First-principles data

formula	space group	case	theory	remark	result
zinc-blende boron phosphide	F-43m, no. 216	Be incorporated on the B sublattice, -1 charge state, 1 × 10²⁰ defects per cm³, excluding phonon scattering by free carriers	HSE06 (partly with r²SCAN force constants) + T-matrix and Boltzmann transport	the same calculation in r2SCAN missed its lab check on dopants that give free carriers	⟨τph-def⁻¹⟩ at 1.5 THz 0.015 ns⁻¹; ⟨τph-def⁻¹⟩ at 2 THz 0.046 ns⁻¹; ⟨τph-def⁻¹⟩ at 3 THz 0.24 ns⁻¹; ⟨τph-def⁻¹⟩ at 4 THz 0.85 ns⁻¹; ⟨τph-def⁻¹⟩ at 6 THz 7.7 ns⁻¹; ⟨τph-def⁻¹⟩ at 8 THz 45 ns⁻¹
wurtzite zinc oxide	P63mc, no. 186	H at an interstitial site, +1 charge state, 1 × 10²⁰ defects per cm³, excluding phonon scattering by free carriers	HSE06 (partly with r²SCAN force constants) + T-matrix and Boltzmann transport	the same calculation in r2SCAN missed its lab check on dopants that give free carriers; the defect's scattering is probably a little low; the longest shear waves are probably too slow; rough, as an atom is too loosely held to be harmonic	⟨τph-def⁻¹⟩ at 0.5 THz 0.17 ns⁻¹; ⟨τph-def⁻¹⟩ at 1 THz 3.8 ns⁻¹
4H-SiC	P63mc	Cu on Si's site, 4H polytype, hexagonal (h) Si site, neutral, 3 unpaired electrons, 1e20 defects/cm³	HSE06 (partly with r²SCAN force constants) + T-matrix and Boltzmann transport	the same calculation in r2SCAN missed its lab check; leaves out scattering by the defect's spin or reorientation; from a small supercell, whose images affect the defect strongly	⟨τph-def⁻¹⟩ at 2 THz 0.31 ns⁻¹; ⟨τph-def⁻¹⟩ at 3 THz 2.4 ns⁻¹; ⟨τph-def⁻¹⟩ at 4 THz 21 ns⁻¹; ⟨τph-def⁻¹⟩ at 6 THz 170 ns⁻¹; ⟨τph-def⁻¹⟩ at 8 THz 72 ns⁻¹; ⟨τph-def⁻¹⟩ at 12 THz 110 ns⁻¹
c-boron nitride	-	Cr incorporated on the B sublattice, q = +1, S = 2/2, without phonon–carrier scattering, n_def = 1×10²⁰ cm⁻³	r²SCAN + T-matrix and Boltzmann transport	this method missed its lab check on dopants that give free carriers; the defect's scattering is probably a little low; leaves out scattering by the defect's spin or reorientation	⟨τph-def⁻¹⟩ at 3 THz 0.63 ns⁻¹; ⟨τph-def⁻¹⟩ at 4 THz 2.9 ns⁻¹; ⟨τph-def⁻¹⟩ at 6 THz 95 ns⁻¹; ⟨τph-def⁻¹⟩ at 8 THz 370 ns⁻¹; ⟨τph-def⁻¹⟩ at 12 THz 79 ns⁻¹; ⟨τph-def⁻¹⟩ at 16 THz 100 ns⁻¹
monoclinic gallium oxide	-	Y incorporated on the Ga sublattice, octahedral Ga position, charge q = 0, defect density 1e20 cm⁻³	r²SCAN + T-matrix and Boltzmann transport	this method missed its lab check	⟨τph-def⁻¹⟩ at 1.5 THz 2.5 ns⁻¹; ⟨τph-def⁻¹⟩ at 2 THz 20 ns⁻¹; ⟨τph-def⁻¹⟩ at 3 THz 70 ns⁻¹; ⟨τph-def⁻¹⟩ at 4 THz 67 ns⁻¹; ⟨τph-def⁻¹⟩ at 6 THz 48 ns⁻¹
corundum (alumina)	-	Sr incorporated on the Al sublattice, q = -1, Sr relaxed off-site, no electron–phonon scattering, defect density 1e20 cm⁻³	HSE06 (partly with r²SCAN force constants) + T-matrix and Boltzmann transport	the same calculation in r2SCAN missed its lab check on dopants that give free carriers; the defect's scattering is probably a little low	⟨τph-def⁻¹⟩ at 2 THz 1.5 ns⁻¹; ⟨τph-def⁻¹⟩ at 3 THz 20 ns⁻¹; ⟨τph-def⁻¹⟩ at 4 THz 170 ns⁻¹; ⟨τph-def⁻¹⟩ at 6 THz 150 ns⁻¹; ⟨τph-def⁻¹⟩ at 8 THz 150 ns⁻¹; ⟨τph-def⁻¹⟩ at 12 THz 220 ns⁻¹
MgO (magnesium oxide)	Fm-3m, no. 225	P incorporated on the Mg sublattice, +3 charge state, 1 × 10²⁰ defects per cm³, excluding phonon scattering by free carriers	PBEsol (partly with r²SCAN force constants) + T-matrix and Boltzmann transport	the same calculation in r2SCAN missed its lab check on dopants that give free carriers; the defect's scattering is probably a little low	⟨τph-def⁻¹⟩ at 2 THz 0.96 ns⁻¹; ⟨τph-def⁻¹⟩ at 3 THz 4.0 ns⁻¹; ⟨τph-def⁻¹⟩ at 4 THz 13 ns⁻¹; ⟨τph-def⁻¹⟩ at 6 THz 130 ns⁻¹; ⟨τph-def⁻¹⟩ at 8 THz 130 ns⁻¹; ⟨τph-def⁻¹⟩ at 12 THz 210 ns⁻¹
C (carbon)	Fd-3m, no. 227	Mo at an interstitial site, neutral charge state, defect density 1×10²⁰ cm⁻³	PBEsol (partly with r²SCAN force constants) + T-matrix and Boltzmann transport	the same calculation in r2SCAN missed its lab check; from a small supercell, whose images affect the defect strongly	⟨τph-def⁻¹⟩ at 4 THz 6.1 ns⁻¹; ⟨τph-def⁻¹⟩ at 6 THz 180 ns⁻¹; ⟨τph-def⁻¹⟩ at 8 THz 550 ns⁻¹; ⟨τph-def⁻¹⟩ at 12 THz 94 ns⁻¹; ⟨τph-def⁻¹⟩ at 16 THz 180 ns⁻¹; ⟨τph-def⁻¹⟩ at 24 THz 160 ns⁻¹
zinc-blende GaAs	F-43m	interstitial H, charge +1, no free-carrier scattering, 1e20 defects/cm³	r²SCAN + T-matrix and Boltzmann transport	this method missed its lab check on dopants that give free carriers; the defect's scattering is probably a little low; rough, as an atom is too loosely held to be harmonic	⟨τph-def⁻¹⟩ at 0.5 THz 0.046 ns⁻¹; ⟨τph-def⁻¹⟩ at 1 THz 1.2 ns⁻¹; ⟨τph-def⁻¹⟩ at 1.5 THz 22 ns⁻¹; ⟨τph-def⁻¹⟩ at 2 THz 55 ns⁻¹; ⟨τph-def⁻¹⟩ at 3 THz 25 ns⁻¹; ⟨τph-def⁻¹⟩ at 4 THz 4.1 ns⁻¹